First-principles data

Crystal  Symmetry  Functional  Result
Sc8CN3S4  R-3m  r2SCAN  Sc 3d PDOS at EF (states/eV/Sc atom) 0.55; C 2p PDOS at EF (states/eV/C atom) 0.065; N 2p PDOS at EF (states/eV/N atom) 0.047; S 3p PDOS at EF (states/eV/S atom) 0.062
SmCuIn  P-62m  r2SCAN  Sm 5d PDOS at EF (states/eV/Sm atom) 0.78; Cu 3d PDOS at EF (states/eV/Cu atom) 0.079; In 5s PDOS at EF (states/eV/In atom) 0.021; In 5p PDOS at EF (states/eV/In atom) 0.43
YScNiPt  F-43m  r2SCAN  Y 4d PDOS at EF (states/eV/Y atom) 0.54; Sc 3d PDOS at EF (states/eV/Sc atom) 0.55; Ni 3d PDOS at EF (states/eV/Ni atom) 0.55; Pt 5d PDOS at EF (states/eV/Pt atom) 0.20
Sr3Pt4Ga4  Immm  r2SCAN  Sr 4d PDOS at EF (states/eV/Sr atom) 0.37; Pt 5d PDOS at EF (states/eV/Pt atom) 0.28; Ga 4s PDOS at EF (states/eV/Ga atom) 0.071; Ga 4p PDOS at EF (states/eV/Ga atom) 0.59
Sc5CrRu6  Immm  r2SCAN  Sc 3d PDOS at EF (states/eV/Sc atom) 0.32; Cr 3d PDOS at EF (states/eV/Cr atom) 1.10; Ru 4d PDOS at EF (states/eV/Ru atom) 0.51
SrHfBi3  Pbcm  r²SCAN+rVV10  Sr 4d PDOS at EF (states/eV/Sr atom) 0.33; Hf 5d PDOS at EF (states/eV/Hf atom) 0.81; Bi 6s PDOS at EF (states/eV/Bi atom) 0.027; Bi 6p PDOS at EF (states/eV/Bi atom) 0.41
Zn4CrSe5  Cm  r2SCAN  Zn 3d PDOS at EF (states/eV/Zn atom) 0.005; Cr 3d PDOS at EF (states/eV/Cr atom) 1.61; Se 4p PDOS at EF (states/eV/Se atom) 0.17
Y8Pd2Ag  C2/m  r2SCAN  Y 4d PDOS at EF (states/eV/Y atom) 1.06; Pd 4d PDOS at EF (states/eV/Pd atom) 0.17; Ag 4d PDOS at EF (states/eV/Ag atom) 0.097
Nb2V3W2  C2/m  r2SCAN  Nb 4d PDOS at EF (states/eV/Nb atom) 0.82; V 3d PDOS at EF (states/eV/V atom) 1.35; W 5d PDOS at EF (states/eV/W atom) 0.49
VMn2Co  P4/mmm  r2SCAN  V 3d PDOS at EF (states/eV/V atom) 0.75; Mn 3d PDOS at EF (states/eV/Mn atom) 0.21; Co 3d PDOS at EF (states/eV/Co atom) 0.52
BaNi2Ir  R3m  r2SCAN  Ba 5d PDOS at EF (states/eV/Ba atom) 0.075; Ni 3d PDOS at EF (states/eV/Ni atom) 0.98; Ir 5d PDOS at EF (states/eV/Ir atom) 1.09
Pd6AuBi  P4/mmm  r2SCAN  Pd 4d PDOS at EF (states/eV/Pd atom) 0.70; Au 5d PDOS at EF (states/eV/Au atom) 0.20; Bi 6s PDOS at EF (states/eV/Bi atom) 0.13; Bi 6p PDOS at EF (states/eV/Bi atom) 0.23
Hf6CoZn2  P-62m  r2SCAN  Hf 5d PDOS at EF (states/eV/Hf atom) 1.19; Co 3d PDOS at EF (states/eV/Co atom) 0.62; Zn 3d PDOS at EF (states/eV/Zn atom) 0.033
YPd6Cu5  Cmmm  r2SCAN  Y 4d PDOS at EF (states/eV/Y atom) 0.25; Pd 4d PDOS at EF (states/eV/Pd atom) 0.14; Cu 3d PDOS at EF (states/eV/Cu atom) 0.11
Ba3Au4Sb4  Immm  r²SCAN+rVV10  Ba 5d PDOS at EF (states/eV/Ba atom) 0.22; Au 5d PDOS at EF (states/eV/Au atom) 0.099; Sb 5s PDOS at EF (states/eV/Sb atom) 0.035; Sb 5p PDOS at EF (states/eV/Sb atom) 0.42
Fe3CoB4  Pm  r2SCAN  Fe 3d PDOS at EF (states/eV/Fe atom) 0.67; Co 3d PDOS at EF (states/eV/Co atom) 0.73; B 2p PDOS at EF (states/eV/B atom) 0.11